Calculated properties

Calculations on a cadmium-for-aluminum substitution (Cd(Al)) (14-fold site) in Al3Ni2Pt (space group P4/mmm, no. 123) (1 out of 12) with PET-MAD-S 1.6 (machine-learned potential) yield a substitution energy of 1.52 eV.